Simulation summary

the gas-phase dissociative ionization e⁻ + phenol → C6H5O (SMILES Oc1[c]cccc1) + H⁺ + 2 e⁻ / CCSD(T)//ωB97X-D3(BJ) / thermochemical threshold energy at 0 K: 18.42 eV
the gas-phase dissociative ionization e⁻ + i-C3F7OCH3 → i-C3F7⁺ + OCH3 + 2 e⁻, parent molecule: heptafluoroisopropyl methyl ether / B2GP-PLYP-D3(BJ)//ωB97X-D3(BJ) (remark: this method's mean absolute error is over its lab check's limit) / thermochemical threshold energy at 0 K: 13.89 eV
gas-phase ion-pair formation e⁻ + Ti(NMe2)(OH)3 → Ti(NMe2)(OH)2⁺ + OH⁻ + e⁻ / r²SCAN-D4//ωB97X-D3(BJ) (remark: not checked against measurements) / thermochemical threshold energy at 0 K: 9.43 eV
gas-phase dissociative ionization e⁻ + Cu(acac)(CNMe) → Cu(acac) + CNMe⁺ + 2 e⁻, CNMe: methyl isocyanide, acac: acetylacetonato / r²SCAN-D4//ωB97X-D3(BJ) (remark: not checked against measurements) / thermochemical threshold energy at 0 K: 13.26 eV
gas-phase ion-pair formation e⁻ + Co(CO)2(NO)(CNMe) → Co(CO)2(NO)⁺ + CNMe⁻ (as loosely held pieces) + e⁻, CNMe: methyl isocyanide / PBE0-D3(BJ)//ωB97X-D3(BJ) (remark: not checked against measurements) / thermochemical threshold energy at 0 K: 9.49 eV
F⁻ + Ni(OH)⁺ ion-pair channel of gas-phase NiF(OH) under electron impact / PBE0-D3(BJ)//ωB97X-D3(BJ) (remark: not checked against measurements) / thermochemical threshold energy at 0 K: 10.15 eV
gas-phase dissociative electron attachment e⁻ + GeMe2I → GeMe2 + I⁻ / CCSD(T)//ωB97X-D3(BJ) (remark: not checked against measurements; a structure keeps a stray imaginary mode) / thermochemical threshold energy at 0 K: -1.10 eV
the gas-phase dissociative electron attachment e⁻ + ZrCpMe2 → ZrMe2 + Cp⁻ / CCSD(T)//ωB97X-D3(BJ) (remark: not checked against measurements; a ground state's spin is unsure) / thermochemical threshold energy at 0 K: 2.94 eV